Relaxed structures from a DFT study of Pt on Si's site next to Sn on Si's site in Si (Fd-3m)

They can include metastable forms, forms that only their symmetry keeps from distorting, and reference structures, such as a clean host or a free molecule. Many lattices were held, and may come from another functional. Learned potentials proposed many of the starting structures, and made any amorphous part.

A supercell with the defect (1 Pt, 214 Si and 1 Sn atoms, charge -1, net moment 1 μB), relaxed in HSE06:
216
Lattice="16.3327 0 0 0 0 16.3327 0 -16.3327 0" pbc="T T T"
Si 0.678 -15.655 0.671
Si 6.13 -15.65 0.677
Si 11.573 -15.655 0.67
Si 3.405 -12.928 0.674
Si 8.849 -12.932 0.677
Si 14.29 -12.938 0.668
Si 0.678 -10.212 0.675
Si 6.124 -10.208 0.681
Si 11.568 -10.215 0.679
Si 3.398 -7.481 0.688
Si 8.844 -7.487 0.683
Si 14.284 -7.505 0.697
Si 0.678 -4.761 0.678
Si 6.119 -4.762 0.689
Si 11.561 -4.768 0.687
Si 3.401 -2.041 0.677
Si 8.837 -2.043 0.69
Si 14.29 -2.043 0.675
Si 4.771 -14.287 2.034
Si 10.212 -14.294 2.033
Si 15.652 -14.291 2.034
Si 2.047 -11.558 2.031
Si 7.488 -11.569 2.039
Si 12.932 -11.576 2.034
Si 15.652 -8.853 2.042
Si 4.763 -8.843 2.043
Si 10.208 -8.849 2.041
Si 2.038 -6.114 2.047
Si 7.482 -6.124 2.045
Si 12.926 -6.13 2.045
Si 4.757 -3.398 2.048
Si 10.195 -3.406 2.041
Si 15.65 -3.401 2.039
Si 2.041 -0.678 2.037
Si 7.482 -0.678 2.044
Si 12.929 -0.681 2.037
Si 14.291 -15.651 3.4
Si 3.407 -15.645 3.391
Si 8.849 -15.649 3.396
Si 0.68 -12.91 3.379
Si 6.126 -12.926 3.401
Si 11.569 -12.934 3.395
Si 3.402 -10.2 3.403
Si 8.846 -10.207 3.403
Si 14.287 -10.203 3.39
Si 0.676 -7.483 3.399
Si 6.12 -7.481 3.407
Si 11.563 -7.485 3.407
Si 3.393 -4.752 3.416
Si 8.837 -4.762 3.41
Si 14.285 -4.761 3.4
Si 0.676 -2.036 3.399
Si 6.124 -2.038 3.404
Si 11.553 -2.039 3.387
Si 2.051 -14.259 4.727
Si 15.654 -11.546 4.739
Si 12.904 -3.401 4.74
Si 7.493 -14.287 4.758
Si 12.93 -14.289 4.76
Si 4.767 -11.559 4.761
Si 10.211 -11.571 4.759
Si 2.041 -8.834 4.764
Si 7.485 -8.843 4.764
Si 12.927 -8.85 4.761
Si 4.758 -6.116 4.769
Si 10.201 -6.123 4.769
Si 15.645 -6.125 4.762
Si 2.028 -3.386 4.778
Si 7.48 -3.397 4.773
Si 4.769 -0.671 4.758
Si 10.205 -0.677 4.759
Si 15.654 -0.676 4.763
Si 11.571 -15.656 6.121
Si 0.684 -15.592 6.078
Si 6.134 -15.645 6.121
Si 3.408 -12.919 6.12
Si 8.852 -12.928 6.123
Si 14.292 -12.894 6.086
Si 0.683 -10.2 6.118
Si 6.125 -10.199 6.126
Si 11.565 -10.209 6.124
Si 3.396 -7.47 6.132
Si 8.839 -7.481 6.129
Si 14.284 -7.489 6.125
Si 0.662 -4.757 6.131
Si 6.112 -4.753 6.135
Si 11.564 -4.762 6.127
Si 3.402 -2.019 6.125
Si 8.852 -2.04 6.129
Si 14.244 -2.031 6.093
Si 15.655 -14.231 7.433
Si 15.522 -3.455 7.438
Si 2.102 -0.543 7.423
Si 4.798 -14.26 7.478
Si 10.214 -14.292 7.482
Si 2.047 -11.555 7.481
Si 7.496 -11.559 7.481
Si 12.931 -11.568 7.48
Si 10.199 -8.852 7.483
Si 4.764 -8.833 7.487
Si 15.65 -8.847 7.484
Si 2.028 -6.111 7.499
Si 7.482 -6.114 7.49
Si 12.904 -6.149 7.487
Si 4.748 -3.387 7.5
Si 10.222 -3.39 7.498
Si 7.491 -0.676 7.487
Si 12.953 -0.649 7.498
Si 8.858 -15.653 8.849
Si 3.446 -15.594 8.844
Si 14.39 -15.619 8.792
Si 0.692 -12.918 8.834
Si 6.147 -12.911 8.847
Si 11.584 -12.943 8.848
Si 3.41 -10.2 8.845
Si 8.851 -10.211 8.848
Si 14.292 -10.21 8.847
Si 8.851 -4.76 8.85
Si 0.676 -7.488 8.852
Si 6.128 -7.482 8.851
Si 11.55 -7.503 8.851
Si 3.394 -4.756 8.867
Si 14.237 -4.798 8.862
Si 6.128 -2.036 8.852
Si 11.6 -2.037 8.859
Sn 0.58 -1.919 8.943
Si 7.492 -14.292 10.207
Si 12.97 -14.318 10.187
Si 2.079 -14.246 10.207
Si 4.783 -11.55 10.206
Si 10.217 -11.577 10.203
Si 15.657 -11.573 10.204
Si 7.485 -8.853 10.208
Si 12.928 -8.852 10.208
Si 2.043 -8.848 10.21
Si 10.178 -6.153 10.213
Si 4.766 -6.125 10.215
Si 15.648 -6.127 10.212
Si 12.885 -3.455 10.244
Si 7.489 -3.401 10.211
Si 4.761 -0.676 10.207
Si 10.222 -0.684 10.208
Si 2.086 -3.453 10.338
Pt 15.375 -0.541 10.457
Si 0.711 -15.64 11.476
Si 6.127 -15.652 11.569
Si 11.606 -15.674 11.564
Si 3.432 -12.902 11.566
Si 8.861 -12.94 11.568
Si 14.299 -12.942 11.561
Si 0.681 -10.211 11.569
Si 6.135 -10.206 11.572
Si 11.572 -10.216 11.569
Si 3.404 -7.491 11.577
Si 8.832 -7.504 11.575
Si 14.288 -7.49 11.573
Si 0.666 -4.8 11.625
Si 6.128 -4.761 11.575
Si 11.528 -4.808 11.574
Si 14.253 -2.189 11.631
Si 3.432 -2.032 11.616
Si 8.854 -2.042 11.571
Si 4.764 -14.291 12.928
Si 10.23 -14.309 12.918
Si 15.668 -14.32 12.892
Si 2.045 -11.571 12.928
Si 7.494 -11.577 12.926
Si 12.938 -11.58 12.922
Si 4.768 -8.852 12.934
Si 10.207 -8.857 12.93
Si 15.652 -8.852 12.932
Si 7.483 -6.13 12.934
Si 12.922 -6.136 12.938
Si 10.203 -3.413 12.936
Si 2.026 -0.654 12.908
Si 7.492 -0.681 12.93
Si 12.93 -0.732 12.934
Si 2.042 -6.151 12.957
Si 15.622 -3.466 12.991
Si 4.786 -3.401 12.955
Si 3.404 -15.657 14.288
Si 8.858 -15.655 14.287
Si 14.295 -15.672 14.259
Si 0.679 -12.944 14.276
Si 6.13 -12.935 14.288
Si 11.576 -12.939 14.284
Si 3.402 -10.21 14.293
Si 8.848 -10.215 14.292
Si 14.291 -10.217 14.288
Si 0.677 -7.504 14.311
Si 6.121 -7.485 14.296
Si 11.566 -7.499 14.294
Si 3.401 -4.763 14.297
Si 8.841 -4.767 14.297
Si 14.285 -4.814 14.338
Si 0.672 -2.041 14.267
Si 6.141 -2.039 14.307
Si 11.552 -2.05 14.308
Si 2.044 -14.292 15.645
Si 7.494 -14.294 15.646
Si 12.942 -14.307 15.632
Si 4.769 -11.571 15.648
Si 10.212 -11.577 15.647
Si 15.656 -11.579 15.643
Si 2.033 -3.392 15.642
Si 15.651 -0.685 15.639
Si 2.045 -8.853 15.661
Si 12.93 -8.858 15.653
Si 7.486 -8.85 15.652
Si 15.648 -6.156 15.685
Si 4.76 -6.124 15.659
Si 10.207 -6.13 15.652
Si 7.487 -3.407 15.665
Si 12.923 -3.414 15.659
Si 4.767 -0.678 15.654
Si 10.197 -0.689 15.664
